Simulation summary

GFN1-xTB (tight binding) predicts that monoclinic LiAgCu16 (#12) has an E_mix (ref. LiCu8 and AgCu8, both I4/mmm) of -3.286 meV atom⁻¹.